First-principles data

When L12 Cu3Al in Pm-3m is calculated with r2SCAN, the wavelength at the reflectance minimum is 560 nm and the minimum reflectance of the dip is 31 %.